r2SCAN molecular dynamics run on amorphous SiO2 with 4.1 Si-CH3 per nm², one impact of a neutral 25 eV Kr atom, incident along the normal, on a line that passes 0.98 Å from H 1.2 Å above the top and 1.54 Å from H 1.4 Å above the top, slab at 0 K, at the moment of the greatest force on the projectile (remark: the total energy wasn't well conserved; one trajectory, not a mean; a learned potential made the glass) finished: kinetic energy of the projectile = 15.80 eV
r2SCAN molecular dynamics run on pristine monoclinic HfO2(-111), one impact of a neutral 25 eV Ar atom, incident at 30° from the normal, on a line that passes 0.55 Å from Hf 1.2 Å below the top and 1.68 Å from O 0.6 Å below the top, slab at 0 K, depths below the host's highest atom, negative above it (remark: one trajectory, not a mean) finished: kinetic energy of the projectile (at 1.2 fs) = 25.04 eV, kinetic energy of the projectile (at 7.1 fs) = 25.04 eV, kinetic energy of the projectile (at 13 fs) = 24.94 eV, kinetic energy of the projectile (at 18.9 fs) = 24.06 eV, kinetic energy of the projectile (at 24.9 fs) = 17.52 eV, kinetic energy of the projectile (at 30.2 fs) = 3.42 eV